First-principles data

Calculations on Tb2MgPd2 [P4/mbm] with DFT-r2SCAN yield an elastic shear modulus of 27.1 GPa, a Young modulus of 73.3 GPa, a Poisson's ratio of 0.35, a density of 8.30 g cm⁻³, a hydrostatic bulk modulus of 81.3 GPa and an AU of 0.53.

Calculations on C17H14O5S [P-1] with r²SCAN+rVV10 yield a Vzz at the S nucleus of 8.39 ×10²¹ V/m², an EFG asymmetry parameter η at the S site of 0.12, a magnitude of the S quadrupole coupling constant of 14.1 MHz and a highest zero-field quadrupole resonance frequency of the S nuclei of 7.06 MHz.